First-principles data

With MACE-MPA-0 (machine-learned potential), we obtain for Pd2GeSi in Pmn2_1 (remark: without LO-TO splitting) a highest Γ-point phonon frequency of 308 cm⁻¹.
Calculations on ZrTi4N5 in I4/m with r2SCAN yield a density of states within about 0.4 eV of the Fermi energy of 0.404 states/eV per atom.
With PBE, we obtain for InGaB6N4P4 in Cm (remark: doubtful: it includes the strain energy of another functional's geometry) a mixing energy relative to GaB3N2P2 and InB3N2P2 in the Cm structure of 19.57 meV/atom.
With PBE, we obtain for BaSrZr2O6 in I-42m a mean electronic dielectric constant ε_∞ of 4.750, a direction-averaged n(0) of 2.179 and a refractive index difference n_e − n_o of 0.024.
With r2SCAN, we obtain for a (11-20)-oriented surface of Al5P2As3 in R3m (7.9 Å thick layer) a nearest-neighbor distance averaged over all atoms of 2.378 angstrom, a geometric slab thickness excluding atomic radii of 6.531 angstrom and a smallest interatomic separation of 2.310 angstrom.
Calculations on a two-dimensional crystal of HfSSe in R3m (layer count 1) with PBE+D3(BJ) yield a nearest-neighbor distance averaged over all atoms of 2.601 angstrom, a separation of the outermost nuclei along the surface normal of 3.246 angstrom and a lattice constant a of 3.571 angstrom.
Calculations on a (110)-oriented surface of Th (thorium) in Fm-3m (5.3 Å thick layer) with r2SCAN+SOC yield a work function φ of 3.04 eV. In the lab, Th (fcc (α-Th), Fm-3m) shows a work function of 3.4 eV.
With LDA, we obtain for a neutral Al vacancy (VAl) (4-fold site) in Al2CTe in R3m (simulation box of 28 atoms) (remark: doubtful: the moment doesn't fit the electron count, so bands are partly filled on this k-mesh) a cell spin magnetic moment of 1.204 μB and a maximum local spin moment of 0.726 μB.
Calculations on a (110) thin film of CuInAl (thickness ≈ 9 Å) with PBEsol (remark: doubtful) yield a density of states within about 0.2 eV of the Fermi energy of 0.502 states/eV per atom.
With PBE, we obtain for the (11-20) surface of MgZn2O3 in P3m1 (9.8 Å film) a valence band maximum below the vacuum level of 5.63 eV.
Calculations on a two-dimensional crystal of As2Se3 (arsenic(III) selenide) in C2/m (layer count 1) with revTPSS yield a valence band maximum below the vacuum level of 5.12 eV.
With PBE, we obtain for the (10-10) surface of PdAu in R-3m (5.7 Å film) a work function φ of 5.18 eV.
With r2SCAN, we obtain for GaAlSiO5 in Pc an electron band mass of 0.42 m_e.
Calculations on In3GaAs2N2 in Pm with PBEsol yield a density of states within about 0.4 eV of the Fermi energy of 0.092 states/eV per atom and a mixing energy relative to In3GaN4 and In3GaAs4 in the Pm structure of 135.4 meV/atom.
Calculations on a (11-20)-oriented surface of AlBN2 in R3m (8.6 Å thick layer) with PBEsol yield an electron affinity χ of 2.68 eV.
With HSE06@PBE, we obtain for the (010) surface of PbSO3 in P21/m (5.3 Å film) a computed E_g of 4.38 eV.